DFT results

compound & symmetry & system & theory & remark & result \\
\hline
Be-doped tetragonal (P42/nmc) HfO₂ with Be on 3.12% of cation sites and compensating vacancies on 1.56% of O sites & - & ε_xx = ε_yy = +2% referred to the polar phase's (111) plane, this phase's own lowest-energy orientation, one SQS realization, Hf₃₁BeO₆₃ & HSE06 on r2SCAN+rVV10 geometries & not checked against measurements; the tetragonal cell is distorted, and is tetragonal only on average & HOMO energy relative to the polar Pca2_1 film, anion-aligned -0.14 eV; E_CBM − E_CBM(polar Pca21 film), aligned at the anions 0.25 eV \\
a-In-Zn-O (cation ratio In:Zn = 2:1) & - & Zn atom (bonded to 4 O; 3.61 Å from the defect) (the higher in coupling of 2 such) at an O vacancy (charge 0; the missing O was bonded to 1 In and 3 Zn; nearest metals Zn at 1.9 Å, In at 2.2 Å, Zn at 2.3 Å, Zn at 2.3 Å and In at 3.3 Å) & HSE06 on r2SCAN geometries & such values missed their lab check; a learned potential made the glass; includes a lasting rearrangement of the glass & ⁶⁷Zn quadrupole coupling constant (C_Q) 17.2 MHz \\
amorphous InGaZnO_x (In/Ga/Zn molar ratio 2/3/1) & - & O atom (bonded to 2 Ga and 1 Zn; to 1 In, 1 Ga and 1 Zn without the defect; 3.40 Å from the defect) at an O vacancy with one H 3.9 Å away (charge -1; as H on metal; the missing O was bonded to 1 In, 2 Ga and 1 Zn; the metals nearest to the vacant site are Zn at 1.5 Å, Ga at 1.8 Å, Ga at 2.1 Å, Zn at 2.6 Å and In at 3.6 Å) & HSE06 on r2SCAN geometries & such values missed their lab check; a learned potential made the glass; metals trap two of the electrons, and in HSE06 such forms are almost never as stable as charge +1 & ¹⁷O QCC (C_Q) 5.18 MHz \\
the reaction SiH2I2* → SiH2I* + I* on Si-terminated PtSi(011) (axes b < a < c) precovered with 4.4 PF3 per nm² & - & 1.58 nm² cell & r2SCAN+rVV10//rev-vdW-DF2 & the same calculation in rev-vdW-DF2 missed its lab check on clean surfaces' barriers; the layer has a lower arrangement that the search missed; the surface itself rearranges; the layer rearranges into a higher form than its reference, and a lower one may exist; the search may have missed a lower arrangement of the layer & energy barrier for the surface reaction from the adsorbed initial state 0.63 eV \\
bare GaN(10-10) & - & surface N atom (bonded to 3 Ga, and to Al of the adsorbate; level with the adsorbate-free surface's top heavy atom; one of 2 alike) beside reacted AlCl3 (split into AlCl2 (on Ga and N) and Cl (on Ga)), coverage 1.01 per nm² & r2SCAN+rVV10 & other products may be lower & minimum bond distance r_min(N–Ga) 1.92 Å; longest N–Ga bond 1.94 Å; substrate–adsorbate bond distance d(N–Al) 1.90 Å \\
clean (111) surface of rhodium & - & surface Rh atom (bonded to 9 Rh, and to Si of the adsorbate; 0.1 Å above the adsorbate-free surface's top heavy atom) beside reacted SiHCl3 (split into Cl2Si (on Rh), H (on Rh) and Cl (on Rh)), at a coverage of 1.01/nm² & r2SCAN+rVV10 & other products may be lower & Rh-Rh bond length (min) 2.65 Å; max. Rh-Rh bond distance 2.76 Å; substrate–adsorbate bond distance d(Rh–Si) 2.26 Å \\
amorphous InGaZnO_x (In/Ga/Zn molar ratio 4/1/1) & - & O atom (bonded to 2 In and 1 Ga at 1.84 to 2.14 Å), pristine structure from quench run 7 & DFT-r2SCAN & such values missed their lab check; a learned potential made the glass & ¹⁷O QCC (C_Q) 5.30 MHz; electric field gradient asymmetry parameter 0.40 \\
β-Si3N4(0001) with 6.0 F and 6.0 NH per nm² & - & etch step (*N)2(*NH)SiF + HF(g) → (*N)(*NH)SiF2 + *NH (HF breaking the Si-N back bond (to *N)), 1.50 nm² cell & transition-state theory on RPBE//r2SCAN+rVV10 & r2SCAN+rVV10 missed its lab check on barriers & log10(r/s⁻¹) for barrier crossing per vacant site from the gas at 1 Torr and 25 °C -20.5; log10(r/s⁻¹) for barrier crossing per vacant site from the gas at 1 Torr and 250 °C -10.8; log10(r/s⁻¹) for barrier crossing per vacant site from the gas at 1 Torr and 600 °C -5.6 \\
4H-carborundum & P6₃mc & defect pair of a boron-on-silicon substitution and a chlorine-on-carbon substitution, 4H polytype, charge +1, spin 1/2, on the hexagonal site of C and the quasi-cubic site of Si, about C1 symmetry, nucleus: Si with 4 C at 1.89 to 1.90 Å and 1 Si at 2.64 Å, 2.64 Å from the atom with the most spin & PBEsol on HSE06 geometries & the isotropic part lacks core polarization & ²⁹Si isotropic hyperfine coupling constant -23.3 MHz; axial component b of the ²⁹Si hyperfine tensor (A∥ = a + 2b) -1.33 MHz \\
polar orthorhombic (Pca21) Hf₀.₇₅Zr₀.₂₅O₂ with Al on 6.25% of the cation sites and compensating vacancies on 1.56% of the O sites & - & no applied stress, one quasirandom Hf₂₃Zr₇Al₂O₆₃ supercell, single-domain homogeneous reversal by way of the T phase (P4_2/nmc) & DFT-r2SCAN & not checked against measurements; the tetragonal structure is distorted & energy barrier to polarisation reversal, ΔE_b 51.2 meV per formula unit; energy of the switched state referenced to the as-built state, dopants staying on the same sites 35.4 meV per formula unit; P_s = ΔP/2 along the c axis 41.4 μC cm⁻² \\
ruthenium monoaluminide & Pm3̄m & Si_Al-O_i pair, CsCl-type structure, 108-site supercell, separation 3.36 Å, no shared host neighbours, O with 2 Al neighbours & DFT-r2SCAN & - & shortest oxygen-aluminum distance 1.80 Å \\
the aqueous cleavage of the Si-O bond of Si(OSiH3)F2-OSiH3 (a cluster model of SiO2) by water & - & no further explicit waters, etchant at 1 mol/L, direct path with no adduct & ωB97M-V/SMD//B3LYP-D4 & this method missed its lab check & gas-phase electronic energy term in the Gibbs free energy barrier ΔG‡ at 25 °C 99.6 kJ mol⁻¹; continuum solvation contribution to the Gibbs energy of activation at 25 °C -6.2 kJ mol⁻¹; zero-point vibrational energy (ZPVE) contribution to the Gibbs energy of activation at 25 °C 0.9 kJ mol⁻¹; finite-temperature enthalpy correction to the Gibbs free energy barrier (without ZPVE) at 25 °C -5.4 kJ mol⁻¹; −TΔS‡ at 25 °C 37.1 kJ mol⁻¹ \\